First-principles data

When CsCl-type LaAg (Pm-3m, no. 221) is calculated with RPBE + Boltzmann transport with electron-phonon scattering (remark: the same calculation in r2SCAN missed its lab check on Hall coefficients for a constant mean free path; the lattice has imaginary phonons at 295 K in one or more functionals; the phonons aren't converged), the ordinary RH at 295 K (low-field limit, negative if electron-like) is 2.00 ×10⁻¹⁰ m³/C and the Hall mobility limited by electron-phonon scattering at T = 295 K is 6.5 cm²/(V s).
When Ca2Cu2Ga (Immm, no. 71) (r2SCAN-optimized geometry with lattice parameters a < b < c) is calculated with r2SCAN + Boltzmann transport with a constant relaxation time (remark: this method missed its lab check on Hall coefficients for a constant mean free path; the mean Hall coefficient's sign depends on the scattering that is assumed; so anisotropic that a polycrystal's value can lie far from the mean), the low-field Hall coefficient R0 for H ∥ a at T = 295 K is -2.84 ×10⁻¹⁰ m³/C, the low-field Hall coefficient R0 for H ∥ b at T = 295 K is 0.789 ×10⁻¹⁰ m³/C, the ordinary part of the weak-field Hall coefficient at 295 K for H//c (RH < 0 if electron-like) is 1.39 ×10⁻¹⁰ m³/C and the ordinary Hall coefficient R0 in the weak-field limit at 295 K, averaged over directions (negative for electron-like carriers) is -0.221 ×10⁻¹⁰ m³/C.
When BaNb7O9 (P4/mmm) (r2SCAN structure) is calculated with PBEsol + Boltzmann transport with a constant mean free path (remark: the same calculation in r2SCAN missed its lab check; so anisotropic that a polycrystal's value can lie far from the mean), the low-field Hall coefficient R0 for H ∥ a at T = 295 K is 2.60 ×10⁻¹⁰ m³/C, the ordinary part of the weak-field Hall coefficient at 295 K for H//c (RH < 0 if electron-like) is -4.04 ×10⁻¹⁰ m³/C and the ordinary Hall coefficient R0 in the weak-field limit at 295 K, averaged over directions (negative for electron-like carriers) is 0.390 ×10⁻¹⁰ m³/C.
We ran r2SCAN+SOC + Boltzmann transport with a constant relaxation time on Pd5CdSe (P4/mmm, no. 123) (r2SCAN lattice parameters and atomic positions) (remark: the same calculation in r2SCAN missed its lab check on Hall coefficients for a constant mean free path; a component's sign depends on the scattering that is assumed) and found that its low-field Hall coefficient R0 for H ∥ a at T = 295 K is 5.16 ×10⁻¹⁰ m³/C, its ordinary part of the weak-field Hall coefficient at 295 K for H//c (RH < 0 if electron-like) is 1.12 ×10⁻¹⁰ m³/C and its ordinary Hall coefficient R0 in the weak-field limit at 295 K, averaged over directions (negative for electron-like carriers) is 3.82 ×10⁻¹⁰ m³/C.
When RhBi3 (Pnma, no. 62) (DFT-r2SCAN optimised structure, b0 < a0 < c0) is calculated with LAK + Boltzmann transport with a constant mean free path (remark: the same calculation in r2SCAN missed its lab check; without dispersion, so weakly bound layers or chains may lie too far apart; the mean Hall coefficient's sign depends on the scattering that is assumed; so anisotropic that a polycrystal's value can lie far from the mean), the low-field Hall coefficient R0 for H ∥ a at T = 295 K is 0.807 ×10⁻¹⁰ m³/C, the low-field Hall coefficient R0 for H ∥ b at T = 295 K is 0.993 ×10⁻¹⁰ m³/C, the ordinary part of the weak-field Hall coefficient at 295 K for H//c (RH < 0 if electron-like) is 4.45 ×10⁻¹⁰ m³/C and the ordinary Hall coefficient R0 in the weak-field limit at 295 K, averaged over directions (negative for electron-like carriers) is 2.08 ×10⁻¹⁰ m³/C.
We ran r2SCAN + Boltzmann transport with a constant mean free path on Pd3Ga7 (Im-3m, no. 229) (r2SCAN lattice parameters and atomic positions) (remark: this method missed its lab check; the mean Hall coefficient's sign depends on the scattering that is assumed) and found that its ordinary RH at 295 K (low-field limit, negative if electron-like) is 2.32 ×10⁻¹⁰ m³/C.
We ran r2SCAN + Boltzmann transport with a constant mean free path on L10 CuAu (r2SCAN lattice parameters and atomic positions) (remark: this method missed its lab check; the lattice has imaginary phonons at 295 K in one or more functionals) and found that its low-field Hall coefficient R0 for H ∥ a at T = 295 K is -0.587 ×10⁻¹⁰ m³/C, its ordinary part of the weak-field Hall coefficient at 295 K for H//c (RH < 0 if electron-like) is -0.551 ×10⁻¹⁰ m³/C and its ordinary Hall coefficient R0 in the weak-field limit at 295 K, averaged over directions (negative for electron-like carriers) is -0.575 ×10⁻¹⁰ m³/C.
When CsCl-type LuPd (r2SCAN lattice parameters and atomic positions) is calculated with r2SCAN+SOC + Boltzmann transport with a constant mean free path (remark: the same calculation in r2SCAN missed its lab check), the ordinary RH at 295 K (low-field limit, negative if electron-like) is -0.654 ×10⁻¹⁰ m³/C.
When Zr5CdPb3 (P6_3/mcm, no. 193) (r2SCAN lattice parameters and atomic positions) is calculated with PBEsol + Boltzmann transport with a constant relaxation time (remark: the same calculation in r2SCAN missed its lab check on Hall coefficients for a constant mean free path; so anisotropic that a polycrystal's value can lie far from the mean), the low-field Hall coefficient R0 for H ∥ a at T = 295 K is -4.96 ×10⁻¹⁰ m³/C, the ordinary part of the weak-field Hall coefficient at 295 K for H//c (RH < 0 if electron-like) is 17.4 ×10⁻¹⁰ m³/C and the ordinary Hall coefficient R0 in the weak-field limit at 295 K, averaged over directions (negative for electron-like carriers) is 2.50 ×10⁻¹⁰ m³/C.
When 1T-TiTe2 (P-3m1, no. 164) (r2SCAN lattice parameters and atomic positions) is calculated with r2SCAN + Boltzmann transport with a constant mean free path (remark: this method missed its lab check; without dispersion, so weakly bound layers or chains may lie too far apart; the lattice has imaginary phonons at 295 K in one or more functionals; the mean Hall coefficient's sign depends on the scattering that is assumed; so anisotropic that a polycrystal's value can lie far from the mean), the low-field Hall coefficient R0 for H ∥ a at T = 295 K is -39.5 ×10⁻¹⁰ m³/C, the ordinary part of the weak-field Hall coefficient at 295 K for H//c (RH < 0 if electron-like) is 1.33 ×10⁻¹⁰ m³/C and the ordinary Hall coefficient R0 in the weak-field limit at 295 K, averaged over directions (negative for electron-like carriers) is -25.9 ×10⁻¹⁰ m³/C.
When SrCd2Ge2 (I4/mmm) (r2SCAN structure) is calculated with LAK + Boltzmann transport with a constant mean free path (remark: the same calculation in r2SCAN missed its lab check; the mean Hall coefficient's sign depends on the scattering that is assumed), the low-field Hall coefficient R0 for H ∥ a at T = 295 K is -2.31 ×10⁻¹⁰ m³/C, the ordinary part of the weak-field Hall coefficient at 295 K for H//c (RH < 0 if electron-like) is 0.822 ×10⁻¹⁰ m³/C and the ordinary Hall coefficient R0 in the weak-field limit at 295 K, averaged over directions (negative for electron-like carriers) is -1.26 ×10⁻¹⁰ m³/C.
When CaZn2 (Imma, no. 74) (r2SCAN-optimized geometry with lattice parameters a < b < c) is calculated with HSE06 + Boltzmann transport with a constant mean free path (remark: the same calculation in r2SCAN missed its lab check; the mean Hall coefficient's sign depends on the scattering that is assumed), the low-field Hall coefficient R0 for H ∥ a at T = 295 K is -1.65 ×10⁻¹⁰ m³/C, the low-field Hall coefficient R0 for H ∥ b at T = 295 K is -1.38 ×10⁻¹⁰ m³/C, the ordinary part of the weak-field Hall coefficient at 295 K for H//c (RH < 0 if electron-like) is 1.87 ×10⁻¹⁰ m³/C and the ordinary Hall coefficient R0 in the weak-field limit at 295 K, averaged over directions (negative for electron-like carriers) is -0.384 ×10⁻¹⁰ m³/C.
We ran HSE06 + Boltzmann transport with a constant relaxation time on B32 NaTl (r2SCAN lattice parameters and atomic positions) (remark: the same calculation in r2SCAN missed its lab check on Hall coefficients for a constant mean free path; the lattice has imaginary phonons at 295 K in one or more functionals) and found that its ordinary RH at 295 K (low-field limit, negative if electron-like) is -2.77 ×10⁻¹⁰ m³/C.
When LuNiGa2 (Cmcm, no. 63) (geometry optimized at the r²SCAN level, axis convention a < c < b) is calculated with r2SCAN+SOC + Boltzmann transport with a constant mean free path (remark: the same calculation in r2SCAN missed its lab check), the low-field Hall coefficient R0 for H ∥ a at T = 295 K is 1.87 ×10⁻¹⁰ m³/C, the low-field Hall coefficient R0 for H ∥ b at T = 295 K is 6.51 ×10⁻¹⁰ m³/C, the ordinary part of the weak-field Hall coefficient at 295 K for H//c (RH < 0 if electron-like) is 2.65 ×10⁻¹⁰ m³/C and the ordinary Hall coefficient R0 in the weak-field limit at 295 K, averaged over directions (negative for electron-like carriers) is 3.68 ×10⁻¹⁰ m³/C.
When In5Bi3 (I4/mcm, no. 140) (r2SCAN lattice parameters and atomic positions) is calculated with LAK + Boltzmann transport with a constant relaxation time (remark: the same calculation in r2SCAN missed its lab check on Hall coefficients for a constant mean free path; without dispersion, so weakly bound layers or chains may lie too far apart; a component's sign depends on the scattering that is assumed; may not be converged), the low-field Hall coefficient R0 for H ∥ a at T = 295 K is -6.44 ×10⁻¹⁰ m³/C, the ordinary part of the weak-field Hall coefficient at 295 K for H//c (RH < 0 if electron-like) is 0.798 ×10⁻¹⁰ m³/C and the ordinary Hall coefficient R0 in the weak-field limit at 295 K, averaged over directions (negative for electron-like carriers) is -4.03 ×10⁻¹⁰ m³/C.
When TiCu2P (I4_1/amd, no. 141) (r2SCAN lattice parameters and atomic positions) is calculated with LAK + Boltzmann transport with a constant relaxation time (remark: the same calculation in r2SCAN missed its lab check on Hall coefficients for a constant mean free path; the mean Hall coefficient's sign depends on the scattering that is assumed), the low-field Hall coefficient R0 for H ∥ a at T = 295 K is 1.12 ×10⁻¹⁰ m³/C, the ordinary part of the weak-field Hall coefficient at 295 K for H//c (RH < 0 if electron-like) is -0.468 ×10⁻¹⁰ m³/C and the ordinary Hall coefficient R0 in the weak-field limit at 295 K, averaged over directions (negative for electron-like carriers) is 0.592 ×10⁻¹⁰ m³/C.
We ran HSE06 + Boltzmann transport with a constant relaxation time on LaNiPO (P4/nmm, no. 129) (r2SCAN lattice parameters and atomic positions) (remark: the same calculation in r2SCAN missed its lab check on Hall coefficients for a constant mean free path; a component's sign depends on the scattering that is assumed; so anisotropic that a polycrystal's value can lie far from the mean; numerically unsure, as it hardly conducts in one direction) and found that its low-field Hall coefficient R0 for H ∥ a at T = 295 K is -2.71 ×10⁻¹⁰ m³/C, its ordinary part of the weak-field Hall coefficient at 295 K for H//c (RH < 0 if electron-like) is -1.01 ×10⁻¹⁰ m³/C and its ordinary Hall coefficient R0 in the weak-field limit at 295 K, averaged over directions (negative for electron-like carriers) is -2.14 ×10⁻¹⁰ m³/C.
When SrPd4B (Pnma, no. 62) (DFT-r2SCAN optimised structure, b0 < a0 < c0) is calculated with r2SCAN + Boltzmann transport with a constant relaxation time (remark: this method missed its lab check on Hall coefficients for a constant mean free path; the mean Hall coefficient's sign depends on the scattering that is assumed; so anisotropic that a polycrystal's value can lie far from the mean), the low-field Hall coefficient R0 for H ∥ a at T = 295 K is 4.28 ×10⁻¹⁰ m³/C, the low-field Hall coefficient R0 for H ∥ b at T = 295 K is -4.77 ×10⁻¹⁰ m³/C, the ordinary part of the weak-field Hall coefficient at 295 K for H//c (RH < 0 if electron-like) is -10.1 ×10⁻¹⁰ m³/C and the ordinary Hall coefficient R0 in the weak-field limit at 295 K, averaged over directions (negative for electron-like carriers) is -3.53 ×10⁻¹⁰ m³/C.
We ran LAK + Boltzmann transport with a constant mean free path on hexagonal ReB2 (P63/mmc) (r2SCAN structure) (remark: the same calculation in r2SCAN missed its lab check; the mean Hall coefficient's sign depends on the scattering that is assumed; so anisotropic that a polycrystal's value can lie far from the mean) and found that its low-field Hall coefficient R0 for H ∥ a at T = 295 K is 1.75 ×10⁻¹⁰ m³/C, its ordinary part of the weak-field Hall coefficient at 295 K for H//c (RH < 0 if electron-like) is -2.00 ×10⁻¹⁰ m³/C and its ordinary Hall coefficient R0 in the weak-field limit at 295 K, averaged over directions (negative for electron-like carriers) is 0.498 ×10⁻¹⁰ m³/C.
We ran r2SCAN + Boltzmann transport with a constant relaxation time on HfIr3B4 (P6_3/m, no. 176) (r2SCAN lattice parameters and atomic positions) (remark: this method missed its lab check on Hall coefficients for a constant mean free path; so anisotropic that a polycrystal's value can lie far from the mean) and found that its low-field Hall coefficient R0 for H ∥ a at T = 295 K is -5.48 ×10⁻¹⁰ m³/C, its ordinary part of the weak-field Hall coefficient at 295 K for H//c (RH < 0 if electron-like) is 0.812 ×10⁻¹⁰ m³/C and its ordinary Hall coefficient R0 in the weak-field limit at 295 K, averaged over directions (negative for electron-like carriers) is -3.38 ×10⁻¹⁰ m³/C.
When Zr3Cu2Zn (Fd-3m) (r2SCAN structure) is calculated with LAK + Boltzmann transport with a constant relaxation time (remark: the same calculation in r2SCAN missed its lab check on Hall coefficients for a constant mean free path), the ordinary RH at 295 K (low-field limit, negative if electron-like) is -2.45 ×10⁻¹⁰ m³/C.
When anti-Th3P4-type La4Sb3 (r2SCAN lattice parameters and atomic positions) is calculated with LAK + Boltzmann transport with a constant relaxation time (remark: the same calculation in r2SCAN missed its lab check on Hall coefficients for a constant mean free path; without dispersion, so weakly bound layers or chains may lie too far apart; the mean Hall coefficient's sign depends on the scattering that is assumed), the ordinary RH at 295 K (low-field limit, negative if electron-like) is 0.506 ×10⁻¹⁰ m³/C.
When Mg5Ga2 (Ibam, no. 72) (r²SCAN geometry, c < a < b setting) is calculated with PBEsol + Boltzmann transport with a constant mean free path (remark: the same calculation in r2SCAN missed its lab check; the mean Hall coefficient's sign depends on the scattering that is assumed), the low-field Hall coefficient R0 for H ∥ a at T = 295 K is -0.764 ×10⁻¹⁰ m³/C, the low-field Hall coefficient R0 for H ∥ b at T = 295 K is -0.414 ×10⁻¹⁰ m³/C, the ordinary part of the weak-field Hall coefficient at 295 K for H//c (RH < 0 if electron-like) is 0.735 ×10⁻¹⁰ m³/C and the ordinary Hall coefficient R0 in the weak-field limit at 295 K, averaged over directions (negative for electron-like carriers) is -0.148 ×10⁻¹⁰ m³/C.
When rock-salt YSb (r2SCAN lattice parameters and atomic positions) is calculated with HSE06 + Boltzmann transport with a constant relaxation time (remark: the same calculation in r2SCAN missed its lab check on Hall coefficients for a constant mean free path; without dispersion, so weakly bound layers or chains may lie too far apart; the mean Hall coefficient's sign depends on the scattering that is assumed), the ordinary RH at 295 K (low-field limit, negative if electron-like) is 8.00 ×10⁻¹⁰ m³/C.